Calculated properties

Calculations on C6H18Cr2N12 (R-3, no. 148) (uniaxially strained by -1.6% along [1-100]) with HSE06 yield an electron effective mass of 3.13 mₑ.
Calculations on PbCd4Se5 (R3m) with r2SCAN yield an electron effective mass of 0.20 mₑ.
With HSE06, we obtain for Cd3Mg3S2Se4 (P3m1, no. 156) an electron effective mass of 0.19 mₑ.
Calculations on C9H5N (P-1, no. 2) (biaxially strained by +0.75% in the (001) plane) with rVV10 yield an electron effective mass of 2.02 mₑ.